DFT results

formula	symmetry	case	theory	remark	effective mass of electrons [mₑ]
CaBi₂O₄	R-3m	-	rev-vdW-DF2	-	1.67
Sn4PtS8Se2	Cm	-	rVV10	-	0.59
Ba₂Sr₂PbTe₅	Amm2	-	DFT (PBEsol)	-	0.18
CsHgBrI₂	P2₁/m	-	DFT-LDA	-	0.40
Pb₃Te₂Br₂	P-1	-	optPBE-vdW	-	0.24
CsRbK2Pd2Te4	C2	-	hybrid DFT (HSE06)	doubtful	0.44
LiBa₂AgP₂	P-6m2	-	WC	-	0.44
Mg₃Zn₃SeO₅	R32	-	DFT (PBEsol)	-	0.18
MgCd₃Zn₂Te₆	Cm	-	DFT (PBEsol)	-	0.09
CsRbCdNiF₆	F-43m	-	mBJ	not the ground state; doubtful	1.66
Ga₃Al₂N₂P₃	I-4m2	-	DFT (r2SCAN)	-	0.16
AcHO₂	P2₁	-	MS2	-	0.39
Bi₆SeS₅Te₃	Cm	-	rev-vdW-DF2	-	0.20
MoSSe	Pnnm	two-dimensional structure, thickness of 3 layers	r2SCAN+D3(BJ)	doubtful	0.66
Sn₂Pt₂SSe₇	Cm	two-dimensional structure, 1 ML	HSE03	-	0.46
Li4Sn2SO5	Cm	-	DFT (PBEsol)	-	0.44
KAlS2	C2/c	-	DFT (PBEsol)	-	0.33
SrCaSe₂S₂	Pnc2	-	mBEEF	-	0.52
AlAsSiS	P3m1	sheet, 2 layers	MS-PBEl	-	0.73
YScCO	C2/m	-	DFT (r2SCAN)	doubtful	0.49
Al5P2As2Sb	Cm	-	BEEF-vdW	doubtful	0.34
SrAs₂Se₂S₂	P1	-	rSCAN	-	0.35
GeBiTe3	P-31m	sheet, 3 layers	rVV10	doubtful: the gap is so narrow that the bands may be inverted	0.08
Tl₃AgH₄	Imm2	-	hybrid DFT (HSE06)	-	0.31
Ag₂SiTe₃	Cc	-	DFT (r2SCAN)	-	0.10
Al₄SeS₃Cl₄	P3m1	-	PBEsol+D3	-	0.35
Cs₂GeBr₃Cl₂I	Cm	-	DFT-LDA	-	0.36
CdAtCl	C2	-	HISS+SOC	-	0.29
PbZnTe₂	P3m1	two-dimensional structure, thickness of 2 layers	DFT-LDA	-	0.08
AgGaP₂S₆	C2	two-dimensional structure, 1 ML	rVV10	-	0.39
InAl₄GaSe₅S	Cm	-	rev-vdW-DF2	doubtful	0.39
MgCdHg3S5	R3m	-	DFT (r2SCAN)	-	0.08